{"formula": "reaction Al(dmap)Cl2* → Al(dmap)Cl* + Cl* on Al/Ni-terminated NiAl(110)", "case": "dmap: 1-dimethylamino-2-propoxide", "xc": "r2SCAN+rVV10//rev-vdW-DF2", "remark": "this method puts whole depositions too far uphill; an adsorbate has partly split", "Δ_rE for separately adsorbed species [eV]": 0.05}
{"formula": "Si0.5Ge0.5(100)-(2×1), with one Cl on each dimer atom", "case": "etch step (*Si)SiCl3 + Cl2(g) → *SiCl + SiCl4(g) (Cl2 breaking the last Si-Si back bond; once the site has reacted with 2 Cl2), 1.22 nm² cell", "xc": "HSE06-D3(BJ)//r2SCAN+rVV10", "remark": "not checked against measurements; includes the strain of a crowded layer; one random arrangement of the alloy", "E_rxn, isolated reactants to isolated products [eV]": -4.26}
{"formula": "the reaction MoO2(CH3)Br* → MoO2Br* + CH3* on Mo(321)", "xc": "optB88-vdW//rev-vdW-DF2", "remark": "this method puts whole depositions too far uphill", "Δ_rE for separately adsorbed species [eV]": -0.75}
{"formula": "W(110) with 0.9 Cl per nm² on its terrace", "case": "etch step *WOCl + *Cl → WOCl2(g) (the W is an adatom, and takes Cl from the terrace), 1.13 nm² cell", "xc": "rev-vdW-DF2//r2SCAN+rVV10", "remark": "not checked against measurements", "ΔE_rxn (to adsorbed products) [eV]": 1.01, "ΔE_rxn with the product adsorbed in its lowest-energy form found [eV]": 0.92}
{"formula": "*CH3CO → *CH3C + *O over Ir(111)", "xc": "rev-vdW-DF2", "remark": "not checked against measurements", "Δ_rE for separately adsorbed species [eV]": -0.20}
{"formula": "hydroxyl-covered α-Al2O3(0001) surface bearing 15.3 bridging OH groups nm⁻²", "case": "reaction O-H* + O-AlMe2* → (O)2AlMe* + CH4 (later ligand exchange; following O-H* + AlMe3 → O-AlMe2* + CH4; the grafted Al is bonded to one O and one OH of the surface), 1.37 nm² cell", "xc": "HSE06-D3(BJ)//r2SCAN+rVV10", "remark": "not checked against measurements", "reaction energy ΔE_r to the isolated products [eV]": -0.98, "reaction energy with products still adsorbed [eV]": -1.18, "energy needed to release the adsorbed product into the gas phase [eV]": 0.21}
{"formula": "a-SiO2 with a surface OH coverage of 4.1 per nm²", "case": "reaction Ru(C6H6)(chd) → Ru(C6H6)* + chd (with further changes of bonds; Ru(C6H6)(chd) = (benzene)(1,3-cyclohexadiene)ruthenium), 1.45 nm² cell", "xc": "optB88-vdW//r2SCAN+rVV10", "remark": "not checked against measurements; one patch of a glass that a learned potential made; the slab has a lower form", "ΔE, separated reactants → separated products, annealed surface [eV]": 0.75}
{"formula": "the reaction Ru(cymene)(chd)* → Ru(cyclo[C(CH(CH2)(CH3))CHCHC(CH3)CHCH])(chd)* + H* on Ru(10-15)", "case": "chd: 1,3-cyclohexadiene, cymene: p-cymene", "xc": "RPBE//rev-vdW-DF2", "remark": "this method puts whole depositions too far uphill", "Δ_rE for separately adsorbed species [eV]": 0.28}